PBEsol run on B2 VRu (No. 221), Lu at the vanadium position, Lu doping level: 25% finished: a = 3.050 angstrom, average of the 8 shortest interatomic distances from the doping site = 2.641 angstrom, atomic volume change ΔΩ/Ω0 = 8.193 %
GAM run on BeZnSi2As4 (No. 82) finished: mean atomic volume = 21 A^3/atom
r2SCAN+D3(BJ)-ATM run on Ti2ZrMoSe8, S at the Se position (next to 1 Mo and 2 Ti) in a sheet, site fraction 1/16 (remark: doubtful: it includes the strain energy of another functional's geometry) finished: ΔE_sub = -0.4 eV
r²SCAN run on V2Pd3 (No. 63), (001) surface plane, 4.3 Å slab finished: WF = 4.7 eV